Calculated properties

NH2/NH-terminated β-Si3N4(0001) with 6.0 NH2 nm⁻² and 6.0 NH nm⁻², surface N atom (bonded to 2 Si, and to Al of the adsorbate; 1.4 Å below the adsorbate-free surface's top heavy atom) beside the adsorbed product of the step N-H* + AlMe3 → N-AlMe2* + CH4, adsorbed at an areal density of 0.67/nm² / r2SCAN+rVV10 (remark: the product may have lower forms) / bond length d(N-Si) 1.70 Å / d(N–Al_ads) 1.90 Å